CdSb2(01-12) slab [P-3m1]
functional: r²SCAN+D4
remark: perhaps lowered by a distortion
γ_surf: 0.51 J/m2

Zr2RhAl3(20-25) slab [R-3m]
functional: r²SCAN
γ_surf: 2.04 J/m2

In3AsP2(1 3 -3) slab [Cc]
functional: r²SCAN
γ_surf: 0.67 J/m2

Al5Sb3Te3(1 2 1) slab [Pmm2]
functional: r²SCAN+rVV10
γ_surf: 0.68 J/m2

La4Bi2O9(1 -1 1) slab [P1]
functional: r²SCAN
γ_surf: 0.53 J/m2

BaZnPF [P4/nmm], (201) surface
functional: r²SCAN
γ_surf: 0.66 J/m2

Tm4NiHg(1 1 0) slab [F-43m], spin-unpolarized
functional: r²SCAN
γ_surf: 1.27 J/m2

MnP-type rhodium monoarsenide(0 1 1) slab
functional: PBEsol
γ_surf: 0.92 J/m2

Sr3Sb2Te2S4 [R-3m], (0001) surface
functional: r²SCAN+rVV10
γ_surf: 0.15 J/m2

orthorhombic potassium thioantimonate(1 1 0) slab
functional: r²SCAN+rVV10
γ_surf: 0.35 J/m2

HgZn2Te3(1 0 0) slab [Imm2]
functional: r²SCAN+rVV10
γ_surf: 0.36 J/m2

Zr4FePt(1 1 0) slab [I422]
functional: r²SCAN
γ_surf: 1.85 J/m2

Na8Cd(1 1 0) slab [I4/mmm]
functional: r²SCAN+rVV10
γ_surf: 0.26 J/m2

KVO2(SeO4)·H2O(0 0 1) slab [P21/c]
functional: r²SCAN
γ_surf: 0.29 J/m2

Bi2Ga4O9(0 2 1) slab [Pbam]
functional: r²SCAN
γ_surf: 1.04 J/m2

Li4Sr3Si2N6(1 1 -1) slab [C2/m]
functional: r²SCAN
γ_surf: 0.94 J/m2